Simulation summary

At the r²SCAN+rVV10//rev-vdW-DF2 level, the reaction AlH3(N(CH3)3)* → AlH2(N(CH3)3)* + H* on Al-terminated θ-CuAl2(001) precovered with 1.1 iPr-amd per nm² (1.83 nm² cell, iPr-amd: N,N'-diisopropylacetamidinate) (remark: the same calculation in rev-vdW-DF2 missed its lab check on clean surfaces' barriers; the saddle is mainly another motion than the bond's breaking; the clean surface's cell may differ in width) shows a transition-state destabilisation relative to the clean surface, both energies referenced to the gas (positive = less stable) of 0.37 eV.
According to B3LYP-D4/C-PCM, the transition state for cleaving the W-O bond of the WO2(OH)-OWO2OH cluster model of WO3 with water in aqueous solution (no further explicit waters, etchant at 1 mol/L, hydrolysis; at this point: W-O breaks) has a length of the W–O bond to the leaving group of 2.792 Å and an imag. freq. (abs. value) of 50 1/cm.
At the ωB97M-V/C-PCM//B3LYP-D4 level, the aqueous oxidation of the Si-H bond of SiH2(SiH3)-H (a cluster model of silicon) by H2O2 with HCl (3 further explicit waters, etchant at 1 mol/L, its parts already together, one-step oxidation) (remark: this method missed its lab check; probably too high, as this functional overestimates saddles with a long O-O bond) shows a ΔG‡ relative to separated reactants for Si-O bond formation, H-O bond formation, Si-H bond breaking, O-O bond breaking and H transfer, 25 °C of 143.4 kJ mol⁻¹.
According to hybrid DFT (HSE06), P on N's site next to interstitial F in wurtzite GaN (space group P63mc) (net spin 1 μB at charge +2 and 0 μB at charge +1, in a metastable form at charge +1) (remark: it has rearranged away from the named sites; one charge is never the lowest (negative U); such values missed their lab check) has a PL FWHM (0 K, electron capture, initial charge +2) of 0.33 eV and a luminescence band width at 0 K for capture of a hole by the defect with charge +1 of 0.40 eV.
At the rev-vdW-DF2//r²SCAN+rVV10 level, the etch step (*O)SiF3 + HCl(g) → *OH + SiClF3(g) (HCl breaking the last Si-O back bond; once the site has reacted with 2 HF; the site also has a dative bond to *NH2) on amorphous Si2N2O with NH2, OH and NH surface densities of 1.7, 3.4 and 3.4 nm⁻², respectively (at the Si (initially F 1.64/1.64/1.67 Å, N 1.75 Å, O 1.77 Å) where the 1.77 Å bond breaks, 1.18 nm² cell area) (remark: not checked against measurements; a proton is already shared or passed in the adsorbed state; one patch of a glass that a learned potential made; one site of one small amorphous model; other bonds change too; the reference surface relaxed to a lower form; the surface is metastable, as it has a lower form) shows an adsorption energy E_ads before reaction (negative = exothermic) of -0.61 eV.
According to r²SCAN with half a core hole, an O atom (of a hydroxyl; neighbours Ga at 1.90 Å (which has 4 O), Zn at 2.19 Å (4 O), Zn at 2.41 Å (4 O); H at 0.991 Å; 0.99 Å from the defect) at interstitial H (charge +1; as a hydroxyl; nearest metals Zn at 2.4 Å, Ga at 2.5 Å, Zn at 2.6 Å, Zn at 2.6 Å and Zn at 2.8 Å) in amorphous Ga-Zn oxide (Ga:Zn = 1:5) (1 eV broadening, energy scale calibrated to ZnO's measured peak) (remark: not checked against measurements; a learned potential made the glass; includes a lasting rearrangement of the glass) has an oxygen K-edge photoabsorption cross section at peak 1 of 3 of 1.17 Mb, an O K-edge XANES peak height (absolute cross section, 2nd of 3 peaks) of 1.13 Mb and an O K-edge XANES peak cross-section (peak 3 of 3) of 0.53 Mb.
According to HSE06-D3(BJ)//r²SCAN+rVV10, the reaction Ga(C2H5)3(g) → Ga(C2H5)2* + C2H5* (dissociative adsorption; Ga(C2H5)2 goes to the Ge rest atom and C2H5 to the Ge adatom) at an adatom and the nearest rest atom (bare Ge and bare Ge) on clean Ge(111)-2×2 with adatoms (1.66 nm² cell) (remark: r2SCAN+rVV10 missed its lab check on barriers) has an activation barrier relative to the adsorbed state of 0.42 eV, an ETS − E(separated reactants) of -0.90 eV, a backward reaction barrier of 1.11 eV and a max(Ej − Ei) over all states i and later states j of the reaction path of 0.42 eV.
According to HSE06 on r²SCAN geometries, an In atom (neighbours O at 2.10, 2.15, 2.26 and 2.49 Å; H at 2.44 Å; nearest metal Zn at 2.72 Å; 2.27 Å from the defect) with the most spin in its sphere at an O vacancy holding one H (charge 0; as H on metal; the missing O was bonded to 1 In, 1 Ga and 1 Zn; nearest metals Ga at 1.7 Å, Zn at 2.2 Å, In at 2.3 Å, Ga at 2.8 Å and Ga at 3.3 Å) in low-density a-InGaZnO4 model with ρ = 5.53 g·cm⁻³ (remark: a learned potential made the glass; it may ionize in a larger cell; this form is never the stable one in HSE06) has a s-orbital spin population in the atom's PAW sphere of 0.260 electrons, an on-site p spin magnetisation within the PAW radius of 0.053 electrons and a d-projected spin population within the atomic PAW sphere of 0.002 electrons.
At the RPBE at r²SCAN's lattice level, the B-vacancy pair (BGe–VSi) in zinc-blende Si0.5Ge0.5 (an ordered alloy, charge -1, C3v symmetry, local vibrational mode: the 3rd highest of 3, 2-fold degenerate, in a phonon gap) (remark: its lab check passed, but had no case like this; the ground state's spin is unsure; another spin is lower in r2SCAN) shows an ω_harm (64-site cell, 1 k-point) of 267 1/cm.
According to r²SCAN+rVV10, the removal of one surface atom as WO2Br2(g) on initially bare monoclinic WO3(001), after replacing 0.9 O per nm² by 2 Br each (1.08 nm² cell) (remark: not checked against measurements; an upper bound) has a removal energy at the easiest site found, with any ligands taken from the surface of 4.17 eV.
At the optB88-vdW on rev-vdW-DF2 geometries level, an ordered monolayer of C6H6O (R-OH → RO* + ½ H2, R = phenyl) on bare Ta(110) (4.35 molecules per nm², 2 per cell) (remark: not checked against measurements; noisy by about 0.05 eV) shows a work function of the surface without the monolayer of 4.98 eV.
According to LAK on r²SCAN geometries, an O atom (bonded to 1 In and 2 Ga; 3.00 Å from the defect) at an O vacancy with one H 3.2 Å away (charge -1; as H on metal; the missing O was bonded to 1 In and 2 Ga; the metals nearest to the vacant site are In at 1.7 Å, Ga at 1.7 Å, Ga at 2.2 Å, Ga at 2.6 Å and Ga at 3.5 Å) in amorphous In-Ga-O with In:Ga = 1:1 (remark: such values missed their lab check; a learned potential made the glass; metals trap two of the electrons, and in HSE06 such forms are almost never as stable as charge +1; includes a lasting rearrangement of the glass) has a nuclear quadrupole coupling constant C_Q of ¹⁷O of 5.32 MHz.
According to HISS, V_As near the interface of Al2O3 with cation-terminated In0.5Ga0.5As(001) (In0.5Ga0.5As side of interface 1 (upper cation-terminated (001) face, against Al2O3), 2.0 Å deep, coordinated by 2 Ga + 2 In) (remark: one site in one model; includes a wider rearrangement of the stack; not converged with the cell's size; the same calculation in HSE06 missed its lab check) has an effective electron correlation energy, U_eff, of the defect in charge state -2 of -0.73 eV.
According to hybrid DFT (HSE06), Hf on Al's site next to Zr on Al's site in wurtzite AlN (space group P63mc) (in its lowest form at each charge) (remark: not checked against measurements) has a lowest diagonal component of the elastic dipole tensor in its principal axes, for charge state -1 and a Fermi level at the valence band edge (positive if it swells the crystal) of 7.2 eV, an intermediate principal value of the force dipole tensor (elastic dipole, positive for dilation of the crystal) in the -1 charge state, EF at the valence band top of 32.9 eV and a largest eigenvalue of the defect force-dipole tensor at charge -1, with the Fermi level at the valence band edge (positive when the defect expands the lattice) of 36.8 eV.
According to B3LYP-D4/C-PCM, the second transition state in the aqueous cleavage of the Si-H bond of Si(SiH3)3-H (a cluster model of silicon) by F⁻ (2 further explicit waters, etchant at 1 mol/L, associative path; at this point: Si-H breaks and H transfer) has a length of the Si–H bond to the leaving group of 2.419 Å and an imag. freq. (abs. value) of 178 1/cm.
At the rev-vdW-DF2 level, AlHCl2(ads) → AlHCl(ads) + Cl(ads) on Al/Cu-terminated η2-CuAl(001) in the b < c < a axis setting (remark: this method puts whole depositions too far uphill) shows an energy of reaction with all species adsorbed separately of 0.07 eV.
According to DFT (r2SCAN), the recoil ejection of Hf from the surface of initially bare monoclinic HfO2(-111), then modified (O replaced by S: 6.9 per nm²) (kick along the outward normal to the Hf atom, which has 5 Hf-S bonds to the surface and lies 1.21 Å below the highest atom, 1.31 nm² cell at 0 K) has a mean d_Hf-S to the surface prior to the kick of 2.47 Å, a QTAIM charge of the kicked Hf atom prior to the kick of 2.11 e and a mean Bader charge on the bonded S neighbors before the kick of -1.13 e.
At the DFT (r2SCAN) level, H-decorated O vacancy near the interface of amorphous ZrO2 on amorphous Al2O3 (1.9 angstroms inside the Al2O3 (amorphous) from interface 1) (remark: one site in one model; the passivant doesn't stay bonded at the defect; this method missed its lab check) shows a length of the O-H bond, charge +3 of 1.009 Å, a harmonic O-H bond-stretching frequency, q = +3 of 2897 1/cm, an anharmonically corrected O-H stretching frequency, q = +3 of 2492 1/cm, a harmonic O–D stretching frequency, charge state +3 of 2109 1/cm and an O-D local vibrational mode (LVM) frequency with anharmonic correction, charge state +3 of 1899 1/cm.
At the hybrid DFT (HSE06) level, the Ga-Ga pair (GaAs–GaAs) in GaAs (charge -1, spin 1/2, about C1 symmetry, nucleus: Ga with 3 As at 2.45 Å and 1 Ga at 2.55 Å, 2.55 Å from the atom with the most spin) (remark: sensitive to the k-mesh; the isotropic part lacks core polarization) shows a principal value of A(⁶⁹Ga) closest to zero of 207 MHz, a ⁶⁹Ga A-tensor eigenvalue of intermediate magnitude of 209 MHz and a ⁶⁹Ga A-tensor eigenvalue of largest magnitude of 392 MHz.
According to PBEsol (partly with r²SCAN force constants) + T-matrix, a Ti-for-C substitution (TiC) in 4H-SiC (4H polytype, C(h) site, +1 charge state, 1 unpaired electron, off-site Ti akin to an interstitial adjacent to a vacancy) (remark: not checked against measurements; the defect's scattering is probably a little low; a charged defect's resonance can depend on the cell's size; leaves out scattering by the defect's spin or reorientation; from a small supercell, whose images affect the defect strongly) has a lowest phonon resonance frequency (sharp or broad resonance) in the scattering phase shifts of 4.7 THz.
At the rev-vdW-DF2 level, Ru(C2H5)Cp(CO)2_ads → Ru(C2H4)Cp(CO)2_ads + H_ads on Ru(0001) precovered with 7.5 nm⁻² CO (periodic surface cell of 1.59 square nanometres) shows a d(C–H) at the transition state for the bond being cleaved of 1.62 Å, a magnitude of the TS imaginary frequency with the slab atoms held fixed of 738 1/cm, a Q_ads^TS (Bader, net) of -0.58 e and a zero-point energy contribution to the forward activation barrier of -0.16 eV.
According to hybrid DFT (HSE06), a Fe-for-B substitution (FeB) in cubic BAs (space group F-43m, No. 216) (net magnetization 5 μB (q = 0), 4 μB (q = -1)) (remark: the spin is unsure; such values missed their lab check) has a PL FWHM (0 K, electron capture, initial charge 0) of 0.09 eV and a luminescence band width at 0 K for capture of a hole by the defect with charge -1 of 0.09 eV.
According to DFT (r2SCAN), a Ga atom (neighbours O at 1.83, 1.86 and 1.87 Å; H at 1.63 Å; nearest metal Ga at 3.09 Å; 1.63 Å from the defect) at interstitial H (charge -1; as H on metal; nearest metals Ga at 1.6 Å, Ga at 1.8 Å, Ga at 3.3 Å, Ga at 3.3 Å and Ga at 3.4 Å) in a-Ga2O3 (remark: such values missed their lab check; a learned potential made the glass; usually not the lowest form at this charge) has a ⁷¹Ga QCC (C_Q) of 14.5 MHz and a η (EFG) of 0.42.
According to PBEsol on HSE06 geometries, the La-W pair (LaHf–WHf) in ordered Hf0.5Zr0.5O2 (space group Pc, No. 7) (polar orthorhombic phase, Hf and Zr in alternate (001) planes, charge -1, spin 1, about C1 symmetry, nucleus: W with 7 O at 2.02 to 2.19 Å, part of the defect and with the most spin) has a Voronoi atomic spin population ρ of 1.369 electrons.